Computed values

According to LAK on r2SCAN geometries, an O atom (bonded to 2 In and 1 Ga; 3.16 Å from the defect) at interstitial H (charge -1; as a hydroxyl; nearest metals Zn at 2.3 Å, In at 2.5 Å, In at 2.6 Å, In at 3.0 Å and Ga at 3.5 Å) in a-InGaZnO4 at a low density of 5.53 g/cm³ (remark: such values missed their lab check; a learned potential made the glass; metals trap two of the electrons, and in HSE06 such forms are almost never as stable as charge +1; includes a lasting rearrangement of the glass) has a quadrupole coupling C_Q of ¹⁷O of 3.94 MHz.